Computed values

An H atom (neighbours Ga at 1.56 Å (which has 3 O); nearest O at 2.45 and 2.49 Å) at an O vacancy holding two H (charge +1; as one H on metal and a hydroxyl; the missing O was bonded to 1 In and 2 Ga; nearest metals Ga at 2.0 Å, Ga at 2.2 Å, In at 2.3 Å, Zn at 2.9 Å and Zn at 3.0 Å) in amorphous InGaZnO4 was studied in r2SCAN (remark: a learned potential made the glass; it may ionize in a larger cell; this form is never the stable one in HSE06), where its site-projected s spin magnetisation (PAW sphere) equals 0.008 electrons.